Calculated properties

CaAgAlF$_{6}$ (space group P$\bar{3}$1c) was studied in r2SCAN, where its elastic modulus c$_{11}$ equals 132 GPa, its elastic modulus c$_{12}$ equals 83.2 GPa, its elastic modulus c$_{13}$ equals 55.1 GPa, its elastic modulus c$_{33}$ equals 68.4 GPa, its elastic modulus c$_{44}$ equals 42.2 GPa and its elastic modulus c$_{15}$ equals 4.5 GPa.
Within r2SCAN, ScMgPd$_{2}$ (space group P4/mmm) is found to have an Im ε$_{inter}$ at ħω = 3 eV of 8.1 and an Im ε$_{inter}$ at ħω = 5 eV of 8.7.
Within r2SCAN, BaPt$_{4}$Si$_{4}$ (space group I4/m) is found to have a V$_{zz}$(Ba) of 12.4 ×10²¹ V/m², a Ba quadrupolar asymmetry parameter η$_{Q}$ of 0.00, a magnitude of the Ba quadrupole coupling constant of 71.0 MHz, a highest NQR transition frequency for Ba of 35.5 MHz, a V$_{zz}$(Si) of 3.02 ×10²¹ V/m² and a Si quadrupolar asymmetry parameter η$_{Q}$ of 0.07.
Cu$_{3}$AsSe$_{2}$S$_{2}$ (space group C2) was studied in r2SCAN, where its elastic modulus c$_{46}$ equals -0.2 GPa.